DFT results

tetragonal Mg4MnPd5 (P4/mmm); HSE (remark: not the ground state); volume 16 Å³ per atom
tetragonal Cu2CdGeTe4 (I-4), -1.5% biaxial strain parallel to (001); SevenNet-l3i5 (machine-learned potential); volume 29 Å³ per atom
rhombohedral Mg2In3MnS8 (R-3m); MS2; volume 22 Å³ per atom
tetragonal UPd2Pb2 (I4/mmm); DFT-LDA; volume 22 Å³ per atom
tetragonal samarium orthoarsenate (SmAsO4) (I4_1/a); MACE-MPA-0 (machine-learned potential); volume 13 Å³ per atom
YScInN3 (Imm2), -1.5% uniaxial strain along [001]; GGA-PBEsol; volume 13 Å³ per atom
chalcopyrite magnesium silicon arsenide (I-42d), -1.5% biaxial strain parallel to (100); SCAN; volume 23 Å³ per atom
orthorhombic Cu5Fe (Cmmm); HSE12s; volume 13 Å³ per atom